First-principles data

Crystal & Space group & Functional & Result \\
\hline
TiIr & P4/mmm & r²SCAN, harmonic & lowest optical phonon frequency ω$_{opt}$(Γ) in r2SCAN (< 0 if imaginary) 186 cm^-1; ω$_{max}$(Γ) (r2SCAN, no LO-TO splitting) 199 cm^-1; minimum r2SCAN phonon frequency at cell-doubling zone-boundary points (negative if imaginary) -90 cm^-1; wavenumber of the largest imaginary mode at the r²SCAN level (written as negative, 0 if absent) -90 cm^-1; maximum phonon frequency (r2SCAN) 352 cm^-1 \\
La$_{2}$Th$_{2}$TiN$_{5}$ & Immm & r²SCAN, harmonic & lowest optical phonon frequency ω$_{opt}$(Γ) in r2SCAN (< 0 if imaginary) 67 cm^-1; ω$_{max}$(Γ) (r2SCAN, no LO-TO splitting) 644 cm^-1; minimum r2SCAN phonon frequency at cell-doubling zone-boundary points (negative if imaginary) 34 cm^-1; wavenumber of the largest imaginary mode at the r²SCAN level (written as negative, 0 if absent) 0 cm^-1; maximum phonon frequency (r2SCAN) 829 cm^-1; mean vibrational frequency from the r²SCAN functional 254 cm^-1 \\